HSE06@PBE gives ordered KSn0.5Ge0.5Cl3 in Pm (+0.75% biaxial strain in the (100) plane) a calculated VBM–CBM gap of 3.85 eV.

PET-OMat-S (machine-learned potential) gives TiMoRhCo in Pmmm (at 7.5 GPa) a volume per atom of 13.4 Å3/atom.

vdW-DF-cx predicts that Co7Ti4Ge3Si3 in R3m (at 8 GPa) has a DOS within ~0.4 eV of E_F of 0.709 states/eV per atom.

SCAN gives V2AlC MAX phase in P63/mmc (+1% biaxial strain in the (0001) plane) a DOS within ~0.2 eV of E_F of 0.558 states/eV per atom.